{"compound": "O4 Pt1 Sn1(110) surface", "space_group": "No. 109", "system": "6.9 Å thin film", "method": "HSE06", "EA [eV]": 6.26}
{"compound": "Ba1 Bi2 Ca1 Hg1(010) surface", "space_group": "No. 36", "system": "9.3 Å thin film", "method": "HSE06", "EA [eV]": 1.87}
{"compound": "SrTcO3", "space_group": "C2/m", "system": "(110) surface, 10.4 Å film", "method": "MGGAC", "EA [eV]": 3.08}
{"compound": "Bi1 Ga1 O3(001) surface", "space_group": "No. 14", "system": "3.8 Å thin film", "method": "r2SCAN+rVV10", "EA [eV]": 2.42}
{"compound": "Rh1 S1 Sb1(001) surface", "space_group": "No. 198", "system": "9.0 Å thin film", "method": "PBEsol", "EA [eV]": 4.76}
{"compound": "PbZnSe2", "space_group": "P63mc", "system": "sheet, 1 layer", "method": "vdW-DF2", "remark": "doubtful", "EA [eV]": 2.49}
{"compound": "stishovite (SiO2)", "system": "(001) face, 9.4 Å thin film", "measured": "SiO2 (amorphous): electron affinity = 0.9 eV (298 K)", "method": "LDA", "EA [eV]": 4.26}
{"compound": "Hf1 Se1 Te1(110) surface", "space_group": "No. 216", "system": "11.0 Å thin film", "method": "LDA", "EA [eV]": 5.35}
{"compound": "ordered Cd0.6Hg0.4S0.4Te0.6(010) surface", "space_group": "No. 8", "system": "4.4 Å thin film", "method": "PBEsol", "EA [eV]": 3.77}
{"compound": "Pb4Se3Te", "space_group": "P21/m", "system": "(001) surface, 10.1 Å film", "method": "HSE06", "EA [eV]": 3.64}
{"compound": "MgPb4S2Se3", "space_group": "R3m", "system": "(11-20) surface, 4.2 Å film", "method": "HISS+SOC", "remark": "doubtful: the cells may differ in a second way, such as a distortion that only some of them made, so their differences needn't come from the stated change", "EA [eV]": 3.27}
{"compound": "ordered LaNiAs0.5P0.5(11-20) surface", "space_group": "No. 187", "system": "4.1 Å thin film", "method": "PBEsol", "EA [eV]": 3.19}